* 1,2,4-triazole adsorbed on bare TiN(100), molecular adsorbate, areal density 0.86 nm⁻²: r2SCAN+rVV10 shortest adsorbate–surface N–Ti distance 2.24 Å, shortest H-bond length, N-H···N, measured from the adsorbate's H to the acceptor N 2.13 Å, largest change in d(N–H) from the free to the adsorbed molecule 0.017 Å, largest change in d(C–N) from the free to the adsorbed molecule -0.008 Å, maximum adsorption-induced N–N bond length change -0.003 Å
* NH3/fluorinated rutile-TiO2(110) (F_t 5.2 nm⁻², F_br 5.2 nm⁻²), molecular adsorbate, areal density 0.87 nm⁻²: r2SCAN+rVV10 (remark: the surface is metastable, as it has a lower form) shortest adsorbate–surface N–Ti distance 2.23 Å, minimum H-bond length, adsorbate N-H···F (H···acceptor distance) 2.02 Å, largest change in d(N–H) from the free to the adsorbed molecule 0.004 Å